Calculated properties

Formula; Symmetry; Case; Method; Remark; Result
4-atom rhodium cluster adsorbed on the α-cristobalite SiO2(101) surface bearing 2.4 trimethylsiloxy and 2.4 OH groups per nm²; -; -; r²SCAN+rVV10; "this method missed its lab check; reactions weren't searched for, so a lower one may exist"; energy of the surface-bond-breaking configuration relative to the lowest-energy intact configuration -1.43 eV
gaseous MoF5(NHtBu); -; name: (tert-butylamido)pentafluoromolybdenum; binary-encounter-Bethe (BEB) theory on G0W0 levels//ωB97X-D3(BJ); not checked against measurements; "maximum total ionisation cross section by electron impact 22.9 Å²; electron energy at the peak of the ionisation cross section 94 eV"
gas-phase dissociation Fe(C2Me2)(CO)4 → Fe(C2Me2)(CO)3 + CO; -; C2Me2: 2-butyne; B2GP-PLYP-D3(BJ)//ωB97X-D3(BJ); not checked against measurements; 0 K bond dissociation energy 1.20 eV
(0001) surface of β-Si3N4 covered by 6.0 OH and 6.0 NH per nm²; -; reaction O-H* + ZnEt2 → O-ZnEt* + C2H6 (first ligand exchange), 1.50 nm² surface cell; rev-vdW-DF2//r²SCAN+rVV10; not checked against measurements; "adsorption energy before reaction, E(adsorbed) − E(separated) -0.45 eV; reaction energy from separated reactants to separated products -1.23 eV; ΔE_rxn from the separated reactants to the separated products, at the most favourable site found -1.27 eV; reaction energy ΔE, separated reactants → adsorbed products (before desorption) -1.47 eV; energy required to desorb the gaseous product 0.23 eV"
gas-phase ligand exchange between MoHCl4 and SiH4 to form MoH2Cl3 and SiH3Cl; -; -; CCSD(T)//ωB97X-D3(BJ); not checked against measurements; 298 K reaction enthalpy -41.5 kJ mol⁻¹
bare diamond(001)-2×1; -; neutral N atom on C's site, 1.01 nm² surface cell; r²SCAN+rVV10; "a carrier lies partly on the slab's underside; includes a rearrangement of the surface; its electronic state is in doubt; the reference's carrier lies at the surface, so it depends on that one's depth"; d̄(N–host), ninth layer 1.56 Å
interstitial Ru in amorphous SnO2; -; Fermi level in the centre of the gap; r2SCAN; "not checked against measurements; a learned potential made the glass; the cell was lower at charge +1, +2, +3 and +4, which isn't counted; charge or spin leaves the guest in some cells"; minimum-energy charge state q 0.00 e
CHOH adsorbed on the (10-15) face of ruthenium with an existing adlayer of 1.8 EtCp/nm²; -; surface cell area 1.69 nm²; RPBE//rev-vdW-DF2; "the same calculation in rev-vdW-DF2 missed its lab check on clean surfaces; the clean surface's cell may differ in width"; shift in adsorption energy vs. the clean surface (positive if weaker) 0.08 eV
amorphous Ga-Zn oxide (Ga:Zn = 2:1); -; "O atom (bonded to 1 Ga and 2 Zn; 3.27 Å from the defect) at an O vacancy (charge 0; the missing O was bonded to 3 Ga; nearest metals Ga at 1.5 Å, Ga at 1.9 Å, Ga at 2.2 Å, Ga at 3.1 Å and Zn at 3.4 Å)"; r2SCAN; "such values missed their lab check; a learned potential made the glass; includes a lasting rearrangement of the glass"; "¹⁷O quadrupolar coupling constant C_Q 4.42 MHz; asymmetry parameter of the nuclear quadrupole interaction 0.49"
RuO2 (ruthenium dioxide); P42/mnm, #136; one Ar atom captured by the O monovacancy, argon with 3 Ru and 9 O in its coordination shell; r2SCAN; "not checked against measurements; run without spin, though r2SCAN would give the crystal moments; the small cell strains the interstitial, raising its energy"; "ZPE-uncorrected E_bind(Ar_i–vacancy) with attraction taken as positive 5.64 eV; binding energy E_b between the vacancy and the Ar interstitial (zero-point vibrations included, positive if binding is favourable) 5.64 eV"
a 3-atom Mg cluster on bare Ge(100), with buckled dimers (p(2×2)); -; lowest flat-lying form; r²SCAN+rVV10; "may include a change of the surface itself; the flat form isn't level"; "shortest Mg-Mg distance in the cluster 2.96 Å; min. distance to a surface germanium atom 2.65 Å; net spin magnetization of the cluster by Hirshfeld partitioning 0.0 μB; cluster adhesion energy referenced to the unrelaxed gas-phase cluster in its supported shape (positive means bound) 5.50 eV"
non-crystalline In-Ga oxide of metal composition In:Ga = 2:1; -; "In atom (bonded to 5 O; 3.01 Å from the defect) at an O vacancy (charge 0; the missing O was bonded to 2 In and 1 Ga; nearest metals Ga at 1.7 Å, In at 1.9 Å, In at 2.4 Å, In at 3.0 Å and Ga at 3.1 Å)"; r2SCAN; "not checked against measurements; a learned potential made the glass; with the core hole its sign may differ"; "initial-state indium 1s core-electron binding energy minus its mean value in the film without defects 0.31 eV; initial-state chemical shift of the In 1s XPS binding energy from the same atom's defect-free value 0.26 eV"